With DFT (r2SCAN), we obtain for Ag₂Al₂Se₃S [No. 5] a K0 of 57 GPa.